Simulation summary

## O8 Ru1 W3 (Immm)
DFT-PBEsol results
remark: doubtful: the cell and its end members may not have kept one structure
enthalpy of mixing ΔH$_{mix}$ from the P42/mnm end members RuO$_2$ and WO$_2$: -56.97 meV/atom

## Ru3WO8 (Immm)
HISS results
remark: doubtful: the cell and its end members may not have kept one structure
enthalpy of mixing ΔH$_{mix}$ from the P42/mnm end members RuO$_2$ and WO$_2$: -182.3 meV/atom